{"compound": "ZrI2", "space_group": "R3m", "method": "r2SCAN", "DOS effective mass of electrons m_de [m₀]": 1.85, "smallest principal value of the conduction-band effective mass tensor [m₀]": 0.50, "electron effective mass in the heaviest direction [m₀]": 0.61, "energy of the next band above the CBM at the same k-point, relative to the CBM [eV]": 1.16, "m*_DOS,h [m₀]": 2.80, "effective hole mass m_h* along the direction of smallest mass [m₀]": 0.42}
{"compound": "CsBa2Ta3O10", "space_group": "P4/mmm", "method": "r2SCAN", "DOS effective mass of electrons m_de [m₀]": 0.86, "smallest principal value of the conduction-band effective mass tensor [m₀]": 0.30, "energy of the next band above the CBM at the same k-point, relative to the CBM [eV]": 0.72, "m*_DOS,h [m₀]": 3.63, "effective hole mass m_h* along the direction of smallest mass [m₀]": 1.32, "vertical energy spacing from the valence band edge to the next band below [eV]": 0.00}
{"compound": "STe", "space_group": "P3₂21, No. 154", "method": "r2SCAN", "DOS effective mass of electrons m_de [m₀]": 0.68, "smallest principal value of the conduction-band effective mass tensor [m₀]": 0.51, "electron effective mass in the heaviest direction [m₀]": 1.32, "energy of the next band above the CBM at the same k-point, relative to the CBM [eV]": 0.86, "m*_DOS,h [m₀]": 2.08, "effective hole mass m_h* along the direction of smallest mass [m₀]": 0.48}
{"compound": "GeP₂Zn", "space_group": "Pmc2₁, No. 26", "measured": "GeP2Zn (I-42d): hole mass = 0.5 m_e (260 to 430 K, transport)", "method": "r2SCAN", "DOS effective mass of electrons m_de [m₀]": 0.43, "smallest principal value of the conduction-band effective mass tensor [m₀]": 0.14, "electron effective mass in the heaviest direction [m₀]": 0.45, "energy of the next band above the CBM at the same k-point, relative to the CBM [eV]": 0.29, "m*_DOS,h [m₀]": 0.54, "effective hole mass m_h* along the direction of smallest mass [m₀]": 0.17}
{"compound": "GeSb₂Se₄", "space_group": "R3̄m, No. 166", "method": "r²SCAN+rVV10", "DOS effective mass of electrons m_de [m₀]": 0.19, "smallest principal value of the conduction-band effective mass tensor [m₀]": 0.15, "electron effective mass in the heaviest direction [m₀]": 0.43, "energy of the next band above the CBM at the same k-point, relative to the CBM [eV]": 0.64, "m*_DOS,h [m₀]": 0.20, "effective hole mass m_h* along the direction of smallest mass [m₀]": 0.19}
{"compound": "Br₂Hg₂Se", "space_group": "I4̄m2, No. 119", "method": "r²SCAN+D4", "DOS effective mass of electrons m_de [m₀]": 0.15, "minimum energy separation to the next conduction band for states near the CBM [eV]": 2.62, "smallest principal value of the conduction-band effective mass tensor [m₀]": 0.14, "electron effective mass in the heaviest direction [m₀]": 0.20, "energy of the next band above the CBM at the same k-point, relative to the CBM [eV]": 2.76, "m*_DOS,h [m₀]": 1.85}
{"compound": "Li10Hf2MoN8", "space_group": "C2/m", "method": "r2SCAN", "DOS effective mass of electrons m_de [m₀]": 2.02, "smallest principal value of the conduction-band effective mass tensor [m₀]": 0.67, "energy of the next band above the CBM at the same k-point, relative to the CBM [eV]": 0.08, "m*_DOS,h [m₀]": 1.64, "effective hole mass m_h* along the direction of smallest mass [m₀]": 0.39, "vertical energy spacing from the valence band edge to the next band below [eV]": 0.04}
{"compound": "FeP₈Ru", "space_group": "C2, No. 5", "method": "r2SCAN", "DOS effective mass of electrons m_de [m₀]": 1.196, "smallest principal value of the conduction-band effective mass tensor [m₀]": 0.49, "electron effective mass in the heaviest direction [m₀]": 6.64, "energy of the next band above the CBM at the same k-point, relative to the CBM [eV]": 0.35, "m*_DOS,h [m₀]": 1.339, "effective hole mass m_h* along the direction of smallest mass [m₀]": 0.186}
{"compound": "La₂O₇Pb₂", "space_group": "Fd3̄m, No. 227", "method": "r2SCAN", "DOS effective mass of electrons m_de [m₀]": 0.35, "smallest principal value of the conduction-band effective mass tensor [m₀]": 0.36, "electron effective mass in the heaviest direction [m₀]": 0.36, "energy of the next band above the CBM at the same k-point, relative to the CBM [eV]": 2.46, "m*_DOS,h [m₀]": 4.74, "effective hole mass m_h* along the direction of smallest mass [m₀]": 2.12}
{"compound": "AuCu₂Se₄Ta", "space_group": "P4̄2m, No. 111", "method": "r2SCAN", "DOS effective mass of electrons m_de [m₀]": 0.601, "smallest principal value of the conduction-band effective mass tensor [m₀]": 0.642, "electron effective mass in the heaviest direction [m₀]": 0.685, "energy of the next band above the CBM at the same k-point, relative to the CBM [eV]": 0.50, "m*_DOS,h [m₀]": 1.335, "effective hole mass m_h* along the direction of smallest mass [m₀]": 0.504}
{"compound": "Cl₄Cs₃Tl", "space_group": "R3m, No. 160", "method": "r2SCAN", "DOS effective mass of electrons m_de [m₀]": 1.353, "smallest principal value of the conduction-band effective mass tensor [m₀]": 1.217, "electron effective mass in the heaviest direction [m₀]": 1.263, "energy of the next band above the CBM at the same k-point, relative to the CBM [eV]": 0.10, "m*_DOS,h [m₀]": 0.864, "effective hole mass m_h* along the direction of smallest mass [m₀]": 0.921}
{"compound": "AsIn₃Se₃", "space_group": "Pmm2, No. 25", "method": "r²SCAN+rVV10", "DOS effective mass of electrons m_de [m₀]": 0.12, "smallest principal value of the conduction-band effective mass tensor [m₀]": 0.11, "electron effective mass in the heaviest direction [m₀]": 0.15, "energy of the next band above the CBM at the same k-point, relative to the CBM [eV]": 1.58, "m*_DOS,h [m₀]": 2.09, "effective hole mass m_h* along the direction of smallest mass [m₀]": 0.36}
{"compound": "Ga₂Mg₂S₃Se₂", "space_group": "P3̄m1, No. 164", "method": "r²SCAN+rVV10", "DOS effective mass of electrons m_de [m₀]": 0.21, "smallest principal value of the conduction-band effective mass tensor [m₀]": 0.15, "electron effective mass in the heaviest direction [m₀]": 0.43, "energy of the next band above the CBM at the same k-point, relative to the CBM [eV]": 0.64, "m*_DOS,h [m₀]": 4.73, "effective hole mass m_h* along the direction of smallest mass [m₀]": 1.47}
{"compound": "Al₂As₄Ca₃", "space_group": "Pnnm, No. 58", "method": "r²SCAN+rVV10", "DOS effective mass of electrons m_de [m₀]": 0.65, "smallest principal value of the conduction-band effective mass tensor [m₀]": 0.13, "electron effective mass in the heaviest direction [m₀]": 1.68, "energy of the next band above the CBM at the same k-point, relative to the CBM [eV]": 0.31, "m*_DOS,h [m₀]": 0.90, "effective hole mass m_h* along the direction of smallest mass [m₀]": 0.34}
{"compound": "AsBa₂I", "space_group": "R3̄m, No. 166", "method": "r²SCAN+rVV10", "DOS effective mass of electrons m_de [m₀]": 1.081, "smallest principal value of the conduction-band effective mass tensor [m₀]": 0.44, "electron effective mass in the heaviest direction [m₀]": 0.446, "energy of the next band above the CBM at the same k-point, relative to the CBM [eV]": 2.04, "m*_DOS,h [m₀]": 8.422, "effective hole mass m_h* along the direction of smallest mass [m₀]": 3.094}
{"compound": "ordered Ba₂Cd₀.₅Zn₀.₅As₂", "space_group": "I222, No. 23", "method": "r²SCAN+rVV10", "DOS effective mass of electrons m_de [m₀]": 0.66, "smallest principal value of the conduction-band effective mass tensor [m₀]": 0.47, "electron effective mass in the heaviest direction [m₀]": 1.51, "energy of the next band above the CBM at the same k-point, relative to the CBM [eV]": 0.12, "m*_DOS,h [m₀]": 2.45, "effective hole mass m_h* along the direction of smallest mass [m₀]": 0.39}